Calculated properties

AgBaP (P-6m2)
functional: r²SCAN+rVV10 shifted to the HSE06 gap
long-wavelength limit of the optical refractive index n∞: 3.20
high-frequency dielectric constant: 10.2
n at 589 nm: 4.01
Δn (long-wavelength limit): 0.525
birefringence (λ = 589 nm): 0.837
direct absorption onset at α = 1 μm⁻¹: 1.44 eV